Calculated properties

## tetragonal GaNaGeO4 (I-4, tetragonal)
PBEsol+D3(BJ) results
remark: doubtful: it relaxed to a cell whose proportions differ from the given one's by over 8%
calculated min. direct gap: 3.266 eV

## Co4Pd3Ni3 (P3m1), +1% uniaxial strain along [11-20]
DFT-r2SCAN results
total magnetic moment per atom: 1.10 μB per atom